Simulation summary

- GaSc2S (space group Cmcm): r²SCAN+rVV10 net magnetization 0.00 Bohr magnetons per atom